DFT results

Ru (space group P63/mmc), cleavage through a sheet of Ta on Ru sites in the (0001) plane, 5.26 Ta per nm² or 1 per 3 primitive cells of the plane, neutral cell, cut between atomic planes 2.13 Å apart by RPBE on rescaled r2SCAN geometries (remark: the same calculation in r2SCAN missed its lab check) → segregation energy per Ta atom from the bulk to the relaxed fracture surface (negative for an embrittler) -0.21 eV, relative change in relaxed work of separation with respect to the pure crystal -3.6 %